First-principles data

LDA gives Ge4RuP4 (No. 1) (+1.5% biaxial strain in the (001) plane) a calculated lowest direct band-gap energy E_dir of 1.006 eV.
PBEsol predicts that Lu2Sc3AgSe8 (No. 160) has a bulk elastic modulus of 63 GPa.
r²SCAN predicts that InGaAlSb3 (No. 8) has a volume per atom of 31.1 Å³/atom.
HSEsol predicts that GePbSi2C3Sn (No. 8) has a volume per atom of 15.4 Å³/atom.
PBEsol predicts that YInCu2O4 (No. 166) (1 + 1 superlattice) has a formation enthalpy of -1.79 eV atom⁻¹.
r²SCAN predicts that Ga2AsSb (No. 115) (+2.25% biaxial strain in the (001) plane) (remark: without LO-TO splitting) has a highest phonon wavenumber at q = 0 (without LO–TO splitting) of 243 cm-1.
HSE06 predicts that CsCl-type PdIn has an average DOS within approximately ±0.2 eV of the Fermi level of 0.264 states/eV per atom and a mean carrier speed at the Fermi energy of 13.00 10⁵ m/s.
r²SCAN predicts that La6LuScO2 (No. 225) (+0.5% biaxial strain in the (001) plane) has a lowest optical-branch frequency at the BZ center (negative for an imaginary mode) of 42.70 cm-1.
r²SCAN predicts that KCuO (No. 63) has a formation enthalpy of -1.07 eV atom⁻¹.
WC predicts that NiSn (No. 194) (+1.5% uniaxial strain along [0001]) (remark: without LO-TO splitting) has a highest phonon wavenumber at q = 0 (without LO–TO splitting) of 274 cm-1.
SevenNet-0 (machine-learned potential) predicts that Rh5Zn (No. 123) (+0.8% biaxial strain in the (001) plane) has a volume per atom of 14.3 Å³/atom.
HISS+SOC gives Ca2AuPd (P4/mmm) a calculated E_gap of 0.00 eV.
r2SCANh predicts that InAl4P4Sb (No. 160) has a volume per atom of 23.0 Å³/atom.
r²SCAN predicts that PtNiCuAl3 (P4mm) has an average DOS within approximately ±0.2 eV of the Fermi level of 0.284 states/eV per atom, a Drude ħω_p (rms average over x, y and z) of 6.328 eV, an in-plane Drude plasma frequency of 6.856 eV, a directionally averaged resistivity–mean free path product of 10.80 10⁻¹⁶ Ω m², an ab-plane ρ × λ of 9.481 10⁻¹⁶ Ω m² and a c-axis resistivity–mean free path product of 14.94 10⁻¹⁶ Ω m².
PBEsol gives AgMg2GaS4 (No. 121) a formation enthalpy of -0.97 eV atom⁻¹.
PBEsol predicts that Cd2PbHgSTe3 (No. 6) (remark: doubtful: the cell and its end members may not have kept one structure) has a formation energy referenced to the Pm phases of Cd3HgSTe3 and Pb3HgSTe3 of 23.69 meV atom⁻¹.